Calculated properties

An O atom (neighbours Ga at 1.82 Å (which has 3 O), Ga at 1.88 Å (5 O), Zn at 2.22 Å (5 O); 3.01 Å from the defect) at an O vacancy (charge +1; the missing O was bonded to 1 In and 2 Ga; nearest metals Ga at 1.8 Å, Ga at 1.9 Å, In at 2.7 Å, Zn at 3.4 Å and In at 3.5 Å) in amorphous InGaZnO_x (In/Ga/Zn molar ratio 1/3/2) was studied in LAK on r2SCAN geometries (remark: a learned potential made the glass; this form is never the stable one in HSE06), where its net s spin on the atom (in its PAW sphere) equals 0.007 electrons and its net p spin on the atom (in its PAW sphere) equals 0.064 electrons. An In atom (neighbours O at 2.07, 2.10, 2.21, 2.21 and 2.27 Å; nearest metal Zn at 3.37 Å; 4.42 Å from the defect) at an O vacancy (charge +1; the missing O was bonded to 2 In and 2 Zn; nearest metals In at 1.8 Å, In at 2.3 Å, Zn at 2.5 Å, Zn at 2.9 Å and Zn at 2.9 Å) in indium zinc oxide (amorphous, 1 In per 3 Zn) was studied in HSE06 on r2SCAN geometries (remark: a learned potential made the glass; it may ionize in a larger cell; this form is never the stable one in HSE06), where its net s spin on the atom (in its PAW sphere) equals 0.003 electrons, its net p spin on the atom (in its PAW sphere) equals 0.000 electrons and its net d spin on the atom (in its PAW sphere) equals 0.000 electrons. An O atom (neighbours Zn at 1.89 Å (which has 3 O), Zn at 1.99 Å (4 O), In at 2.22 Å (4 O), In at 2.35 Å (6 O); 2.11 Å from the defect) at an O vacancy holding one H (charge 0; as H on metal; the missing O was bonded to 2 In and 2 Zn; nearest metals In at 1.9 Å, In at 2.2 Å, Zn at 2.3 Å, Zn at 2.5 Å and In at 3.5 Å) in amorphous In-Ga-Zn oxide (In:Ga:Zn = 1:1:4) was studied in HSE06 on r2SCAN geometries (remark: a learned potential made the glass; it may ionize in a larger cell; this form is never the stable one in HSE06), where its net s spin on the atom (in its PAW sphere) equals 0.005 electrons and its net p spin on the atom (in its PAW sphere) equals 0.060 electrons. An H atom (neighbours Ga at 1.69 Å (which has 4 O), Ga at 1.82 Å (4 O); nearest O at 2.65 and 2.68 Å) at an O vacancy holding one H (charge 0; as H on metal; the missing O was bonded to 3 Ga; nearest metals Ga at 1.9 Å, Ga at 1.9 Å, Ga at 2.0 Å, Ga at 3.1 Å and Ga at 3.6 Å) in indium gallium oxide (amorphous, 1 In per 5 Ga) was studied in r2SCAN (remark: a learned potential made the glass; this form is never the stable one in HSE06), where its net s spin on the atom (in its PAW sphere) equals 0.021 electrons.